Computed values

Task: estimate the r2SCAN+rVV10 + harmonic transition-state theory on rescaled rev-vdW-DF2 geometries and vibrations result for inward hopping of O at the Si termination of IrSi(011) (axes b < a < c, 1.3 O atoms/nm², from its most stable site on the surface to that up to 2.15 Å deep) (remark: not checked against measurements).
Answer: log10 of the rate coefficient in 1/s at 200 °C -17.9, log10 of the rate coefficient in 1/s at 300 °C -12.6 and log10 of the rate coefficient in 1/s at 400 °C -8.8

Q: What does r2SCAN+rVV10 give for the reaction Hf(NMe2)4 → C8H23HfN4* + H* (by C-H scission; Hf(NMe2)4 = tetrakis(dimethylamido)hafnium) at a full inhibitor layer of ethanol (bound by EtOH → C2H5O* + ½ H2; 6.7 per nm²), less one molecule per cell, on bare W(110) (1.48 nm² cell) (remark: not checked against measurements; the reference layer relaxed to a lower form)?
A: The transition-state energy referenced to the reactants at infinite separation is 0.65 eV, the activation barrier relative to the adsorbed state is 1.36 eV, the inhibitor-induced shift in transition-state energy (inhibited minus uninhibited surface, each at its best site) is 4.27 eV and the reaction energy to the adsorbed products, relative to the separated reactants is 0.48 eV.

Q: What does r2SCAN+rVV10 give for the ligand transfer F* + TiCl4 → Cl* + TiFCl3, which hands Cl to a top Al atom (originally bonded to 3 O and 3 F) on fluorinated α-Al2O3 (0001) surface with an F coverage of 15.3 nm⁻² (1.37 nm^2 surface supercell)?
A: The ΔZPE of activation from the adsorbed state is -0.02 eV, the zero-point energy correction to the transition-state energy, relative to the separated reactants is -0.02 eV and the ZPE contribution to the adsorption energy of the unreacted adsorbed state is 0 eV.

Q: What does PW6B95-D3(BJ)//ωB97X-D3(BJ) give for a reaction intermediate of ScCl3 + BH3 → ScHCl2 + BH2Cl (ligand exchange, gas phase) (singlet state, after bond formation but before bond cleavage) (remark: not checked against measurements)?
A: The enthalpy relative to the separated reactants at 298 K is -122.4 kJ mol⁻¹.

Task: estimate the r²SCAN result for an O atom (bonded to 1 In and 3 Ga; 2.46 Å from the defect) at an O vacancy (charge 0; the missing O was bonded to 1 In and 2 Ga; nearest metals Ga at 1.5 Å, Ga at 1.6 Å, In at 2.3 Å, In at 3.5 Å and Ga at 3.6 Å) in amorphous In-Ga oxide (In:Ga = 1:1) (remark: not checked against measurements; a learned potential made the glass; includes a lasting rearrangement of the glass; with the core hole its sign may differ).
Answer: initial-state oxygen 1s core-electron binding energy minus its mean value in the film without defects 0.22 eV and O 1s binding energy shift without final-state effects, relative to the same atom in the absence of the defect -0.06 eV

Task: estimate the r2SCAN on r2SCAN+rVV10 geometries result for a C atom (bonded to 3 H and N; one of 8 alike) of intact adsorbed Hf(NMe2)4 on bare C54-phase TiSi2(001) (areal coverage of 0.64 per square nanometer) (remark: the thin slab distorts; the surface is metastable, as it has a lower form).
Answer: Bader charge on C in the ground state 0.33 e, Bader charge of C with the core hole (hole charge included) -0.79 e, change in adsorbate Bader electron population from the ground state to the core-hole state (overestimates electron transfer) 0.47 and spread of initial-state C 1s binding-energy shifts over like sites (maximum minus minimum) 0.33 eV

Q: What does PW6B95-D3(BJ)//ωB97X-D3(BJ) give for the gas-phase abstraction Cu(acac)2 + OH → Cu(CH3C(O)CHC(CH2)O)(acac) + H2O (acac: acetylacetonate) (remark: the same calculation in ωB97M-V missed its lab check on activation energies)?
A: The activation enthalpy at 298 K relative to the separated reactants on the triplet surface is -16.0 kJ mol⁻¹.

Task: estimate the transition-state theory on ωB97M-V//r2SCAN+rVV10 result for the reaction NH2* + FC6H4NH2 → C6H5FN* + NH3 on amorphous Si3N4 with 4.3 NH2 and 4.3 NH per nm² (1.16 nm² cell, gas at 10 Pa) (remark: not checked against measurements; its edge-sharing tetrahedra may be unusually reactive; one patch of a glass that a learned potential made; the slab has a lower form; with estimated vibrations).
Answer: Arrhenius-form activation energy for release of the gaseous product from the surface at 250 °C 0.48 eV and log10 k in s⁻¹ for the product desorption step at 250 °C 11.6

Q: What does LDA give for perovskite SrTiO3 with 2 Y substituting for Ti and 1 O vacancy per 8 formula units (lowest-energy configuration found, zero stress, space group P1, pseudocubic axes with a ≤ b ≤ c) (remark: not checked against measurements)?
A: The lattice parameter a is 3.928 Å, the cell parameter along the b axis is 3.932 Å, the lattice parameter c is 4.019 Å, the unit-cell volume per formula unit (V/Z) is 62.07 Å3, the avg. ∠M–X–M (X = anion linking MX₆ octahedra) is 159.6 ° and the largest departure of a unit-cell angle from 90° is 0.2 °.

Task: estimate the GGA-PBEsol result for polar Pca2₁ ZrO2 containing Ga on 6.25% of cation sites together with compensating O-site vacancies on 1.56% of O sites (film orientation (001), +2% biaxial strain, Zr30Ga2O63 simulation cell, one quasi-random structure) (remark: not checked against measurements).
Answer: lattice parameter a 5.352 Å, unit-cell edge b 5.142 Å and lattice constant c 5.009 Å

Q: What does PBEsol ΔSCF on r2SCAN+rVV10 geometries give for a surface Co atom (bonded to H and 9 Co, and to S of the adsorbate; 0.1 Å above the adsorbate-free surface's top heavy atom) beside reacted PhSH (split into C6H5S (on Co) and H (on Co)) on pristine Co(0001) (areal coverage of 1.19 per square nanometer) (remark: its lab check passed, but had no case like this; other products may be lower; about the mean of a spin-split line)?
A: The Co 2p3/2 CLS relative to the substrate component is -0.12 eV.

Task: estimate the ωB97M-V//r2SCAN+rVV10 result for the reaction O-H* + GaMe3 → O-GaMe2* + CH4 (first ligand exchange) on hydroxylated monoclinic ZrO2(-111), with 2.3 terminal OH, 2.3 bridging OH and 2.3 H2O per nm² (periodic surface cell, 1.33 nm²) (remark: r2SCAN+rVV10 missed its lab check on barriers).
Answer: apparent barrier referenced to separated reactants -0.22 eV and reverse activation barrier measured from the adsorbed final state 2.13 eV

Q: What does RPA+rSE@PBEsol//r2SCAN+rVV10 give for AlMe3 adsorbed on Ge(100)-(2×1), with one OH and one H on each dimer, and every OH on the same side of the row (adsorbed without dissociation, 0.78/nm²) (remark: not checked against measurements; counts from the monomer, though the vapour can be largely dimers; at best metastable, as a reacted form is lower in r2SCAN+rVV10)?
A: The Ead (negative values indicate attraction to the surface) is -1.51 eV.

Task: estimate the PBEsol on r2SCAN geometries result for dissolved Ge in TiAl3 in I4/mmm (rich limits set by the pure elements or spontaneous vacancies, ignoring other compounds) (remark: the same calculation in r2SCAN missed its lab check; this route is in doubt).
Answer: equilibrium activation energy for diffusion by the Al vacancy mechanism, relative to its most stable site (Ti-rich limit) 2.79 eV and equilibrium Ea for Al-vacancy-assisted diffusion from the ground-state site, Al-rich 3.33 eV

Q: What does transition-state theory on RPBE with r2SCAN+rVV10's prefactor give for an individual ruthenium atom adsorbed on the (100) surface of copper under an equibiaxial compressive strain of 3% (remark: not checked against measurements)?
A: The single-path hopping rate in the most favourable direction at 25 °C is 5.0 s⁻¹, the single-path hopping rate in the most favourable direction at 100 °C is 1200 s⁻¹, the single-path hopping rate in the most favourable direction at 250 °C is 640000 s⁻¹ and the single-path hopping rate in the most favourable direction at 400 °C is 2.1e+07 s⁻¹.

Task: estimate the TASK on r2SCAN+rVV10 geometries result for tetragonal (P4mm) BaTiO3(001) sandwiched between RuO2-terminated SrRuO3(001) electrodes under short-circuit conditions (9 cation planes thick, ending in BaO, cubic perovskite SrRuO3 strained to fit the film, abrupt single-domain model, polarity named as it started) (remark: not checked against measurements; the film is so thin that its interfaces distort its middle; the film lost most of its polarization as it relaxed).
Answer: normal component of the electric field within the film (negative if directed against the polarisation) -0.4 MV/cm